Calculated properties

With ωB97M-V//ωB97X-D3(BJ), we obtain for the gas-phase oxidative addition Rh(EtCp)(CO) + H2O → RhH(EtCp)(OH)(CO) a quantum tunnelling correction factor at 100 °C from the Eckart model for the highest transition state of 2.4, a quantum tunnelling correction factor at 200 °C from the Eckart model for the highest transition state of 1.7, a quantum tunnelling correction factor at 300 °C from the Eckart model for the highest transition state of 1.5 and a quantum tunnelling correction factor at 400 °C from the Eckart model for the highest transition state of 1.3.
With ωB97M-V//ωB97X-D3(BJ), we obtain for the gas-phase conversion of Ti(CH3O)2F2 to Ti(CH3O)3F via protonolysis by CH3OH with release of HF a quantum tunnelling correction factor at 100 °C from the Eckart model for the highest transition state of 1, a quantum tunnelling correction factor at 200 °C from the Eckart model for the highest transition state of 1, a quantum tunnelling correction factor at 300 °C from the Eckart model for the highest transition state of 1 and a quantum tunnelling correction factor at 400 °C from the Eckart model for the highest transition state of 1.
With ωB97M-V//ωB97X-D3(BJ), we obtain for the gas-phase protolysis Pt(CH3)2Cp(OH) + H2O → Pt(CH3)Cp(OH)2 + CH4 a quantum tunnelling correction factor at 100 °C from the Eckart model for the highest transition state of 2.2, a quantum tunnelling correction factor at 200 °C from the Eckart model for the highest transition state of 1.6, a quantum tunnelling correction factor at 300 °C from the Eckart model for the highest transition state of 1.4 and a quantum tunnelling correction factor at 400 °C from the Eckart model for the highest transition state of 1.3.
With ωB97M-V//ωB97X-D3(BJ), we obtain for the gas-phase ligand exchange IrCl(CO)3 + SiH2Cl2 → IrH(CO)3 + SiHCl3 a quantum tunnelling correction factor at 100 °C from the Eckart model for the highest transition state of 1, a quantum tunnelling correction factor at 200 °C from the Eckart model for the highest transition state of 1, a quantum tunnelling correction factor at 300 °C from the Eckart model for the highest transition state of 1 and a quantum tunnelling correction factor at 400 °C from the Eckart model for the highest transition state of 1.